When TaNb2Si3Ge3 in C2, no. 5 is calculated with r2SCAN, the density of states within about 0.2 eV of the Fermi level is 0.365 states/eV per atom. We ran HSE06 on indium monoselenide in I4/mmm, no. 139 and found that its density of states within about 0.2 eV of the Fermi level is 0.047 states/eV per atom. When Hf2Ni4ZnGa in P-3m1, no. 164 ([1-100] axis strained uniaxially by -1.6%) is calculated with mBEEF, the density of states within about 0.2 eV of the Fermi level is 0.602 states/eV per atom. When Ti5CoSi2 in P-4m2, no. 115 is calculated with r2SCAN, the density of states within about 0.2 eV of the Fermi level is 1.178 states/eV per atom, the shear modulus (Hill average) is 55.99 GPa, the Young's modulus (Hill average) is 149.3 GPa, the elastic constant C11 is 235.3 GPa, the elastic constant C12 is 112.7 GPa and the elastic constant C13 is 81.52 GPa. We ran PBEsol on Mg2Pt4B in Cmmm, no. 65 (-3% (001) biaxial strain, out-of-plane dimension fixed) and found that its density of states within about 0.2 eV of the Fermi level is 0.289 states/eV per atom, its energy relative to the unstrained cell is 40.60 meV/atom and its mean in-plane stress, positive in tension is -15.99 GPa. When Tl2Te5 in C2/m, no. 12 is calculated with HSE06, the density of states within about 0.2 eV of the Fermi level is 0.216 states/eV per atom. When gamma-TiCu in P4/nmm (+0.75% shear strain between [001] and [100]) is calculated with PBEsol+D3(BJ)-ATM, the density of states within about 0.2 eV of the Fermi level is 0.580 states/eV per atom, the mean Fermi velocity is 4.047 10⁵ m/s, the energy relative to the unstrained cell is 0.254 meV/atom and the shear stress is 0.810 GPa. We ran r2SCAN on TaCu5 in P-62m and found that its density of states within about 0.2 eV of the Fermi level is 0.410 states/eV per atom. When PtAgRu6 in P2/m, no. 10 (cell parameters taken from CoAgRu6) is calculated with r2SCAN, the density of states within about 0.2 eV of the Fermi level is 0.872 states/eV per atom, the shear modulus (Hill average) is 161.9 GPa, the Young's modulus (Hill average) is 414.9 GPa, the Poisson's ratio (Hill average) is 0.281, the longitudinal speed of sound in a polycrystal is 6.234 km/s and the transverse speed of sound in a polycrystal is 3.439 km/s. We ran WC on Ta3Ru3Pd2 in Pmmm, no. 47 ((100) biaxial strain, ε = -2.25%) and found that its density of states within about 0.2 eV of the Fermi level is 0.738 states/eV per atom. When In4NP2Sb in Pm, no. 6 is calculated with LDA, the density of states within about 0.2 eV of the Fermi level is 0.187 states/eV per atom. We ran LAK on In3AlNSb3 in P3m1, no. 156 and found that its density of states within about 0.2 eV of the Fermi level is 0.129 states/eV per atom. We ran PBEsol on orthorhombic chromium monoboride (+4.5% [001]/[010] shear strain) and found that its density of states within about 0.2 eV of the Fermi level is 0.668 states/eV per atom, its mean Fermi velocity is 3.409 10⁵ m/s, its energy relative to the unstrained cell is 12.40 meV/atom and its shear stress is 10.75 GPa. We ran PBEsol on PtZn2Si in P63/mmc, no. 194 (remark: doubtful: the k-mesh, or the interpolation on it, may be too coarse) and found that its density of states within about 0.2 eV of the Fermi level is 0.215 states/eV per atom. We ran LDA on C49-titanium disilicide and found that its density of states within about 0.2 eV of the Fermi level is 0.266 states/eV per atom. We ran PBEsol on SiPd2 in I4/mmm and found that its density of states within about 0.2 eV of the Fermi level is 0.350 states/eV per atom. We ran LDA on L12 Au3Cu ((110) biaxial strain, ε = -2%) (remark: doubtful) and found that its density of states within about 0.2 eV of the Fermi level is 0.293 states/eV per atom and its mean Fermi velocity is 8.568 10⁵ m/s. We ran GFN1-xTB (tight binding) on Ge2Si2C in Imm2, no. 44 (P = 12 GPa) and found that its density of states within about 0.2 eV of the Fermi level is 0.114 states/eV per atom. When Sn5Si3 in P-4m2, no. 115 is calculated with MN15-L, the density of states within about 0.2 eV of the Fermi level is 0.062 states/eV per atom. When CoCu3 in Cmmm, no. 65 is calculated with LDA, the density of states within about 0.2 eV of the Fermi level is 0.644 states/eV per atom, the mean Fermi velocity is 3.602 10⁵ m/s, the spin polarisation near the Fermi level is -39.27 %, the shear modulus (Hill average) is 79.00 GPa, the Young's modulus (Hill average) is 210.2 GPa and the largest spin moment on one atom is 1.216 μB. We ran HSE06 on diiron silicide in P-3m1, no. 164 (+1.6% [0001] uniaxial strain, lateral dimensions fixed) and found that its density of states within about 0.2 eV of the Fermi level is 0.337 states/eV per atom, its spin polarisation near the Fermi level is -25.50 % and its largest spin moment on one atom is 2.993 μB. We ran optB88-vdW on Ti2Cu3 in I4/mmm (-1% biaxial strain in the (001) plane) and found that its density of states within about 0.2 eV of the Fermi level is 0.845 states/eV per atom, its spin polarisation near the Fermi level is -8.53 % and its largest spin moment on one atom is 0.305 μB. When MnP2Se2 in P-3m1 is calculated with r2SCAN+rVV10 (remark: doubtful: it relaxed to a cell whose proportions differ from the given one's by over 8%), the density of states within about 0.2 eV of the Fermi level is 0.507 states/eV per atom, the spin polarisation near the Fermi level is 7.06 % and the largest spin moment on one atom is 3.108 μB. When InGeSb in R3m, no. 160 is calculated with PBEsol, the density of states within about 0.2 eV of the Fermi level is 0.403 states/eV per atom and the mean Fermi velocity is 8.932 10⁵ m/s.